formula & space group & method & calculated energy band gap [eV] \\
\hline
Rb$_{2}$SeCl$_{6}$ & Fm$\bar{3}$m, #225 & r²SCAN & 2.67 \\